Calculated properties

With transition-state theory on optB88-vdW//r2SCAN+rVV10 (no better than guessing on published processes), we obtain for the initial uptake of MoO2Cl2 after the inhibitor butylphosphonic acid (100 Pa; a full layer wherever it stays) on bare Cu(111) vs. a-HfO2 (6.7 OH/nm²) (precursor supplied at 10 Pa) (remark: r2SCAN+rVV10 missed its lab check on sticking probabilities; first steps on ideal surfaces, not a film's selectivity; one patch of a glass that a learned potential made; this approach missed its lab check on selectivity; uptake on Cu(111) is rough; uptake on HfO2 is rough) a log10[uptake rate on Cu(111) / uptake rate on HfO2] at 250 °C of -11.1.